Simulation summary

Formula & Symmetry & Method & Result \\
\hline
Mn$_{4}$Pd$_{8}$MgGaBi$_{2}$ & #12 & DFT (PBEsol) & density 10.31 g/cm^3; average nearest-neighbor distance ⟨d$_{NN}$⟩ 2.629 Å; a 15.16 Å; length of lattice vector b 4.400 Å; c-axis lattice parameter 7.731 Å; ∠(a, c) of the conventional cell 98.62 deg \\
Cu$_{2}$ZrO$_{3}$ & #11 & r2SCAN+D3(BJ) & density 5.963 g/cm^3; average nearest-neighbor distance ⟨d$_{NN}$⟩ 1.890 Å; a 6.123 Å; length of lattice vector b 3.239 Å; c-axis lattice parameter 7.624 Å; ∠(a, c) of the conventional cell 101.2 deg \\
LuCoNiAs$_{2}$ & #129 & DFT (r2SCAN) & density 9.663 g/cm^3; average nearest-neighbor distance ⟨d$_{NN}$⟩ 2.458 Å; a 4.051 Å; c-axis lattice parameter 9.266 Å; average Lu-site bond length (18 nearest neighbors) 3.127 Å \\
Cd$_{3}$Zn$_{3}$S$_{2}$Se$_{4}$ & #156 & DFT (PBEsol) & density 5.235 g/cm^3; average nearest-neighbor distance ⟨d$_{NN}$⟩ 2.461 Å; a 4.073 Å; c-axis lattice parameter 20.17 Å; average Cd-site bond length (4 nearest neighbors) 2.551 Å \\